DFT results

We ran r2SCAN meta-GGA on Al2Zn2Cu6HfSi2 in Immm and found that its rigidity modulus is 76 GPa and its Young's modulus E is 192 GPa.
We ran r2SCAN meta-GGA on Hf2ThO6 in P-31m and found that its calculated electronic band gap is 5.12 eV.